Calculated properties

compound, space group, system, theory, specific surface energy [J/m2]
NbNiSe₂(010), Pmna, without spin polarization, r²SCAN+rVV10, 0.21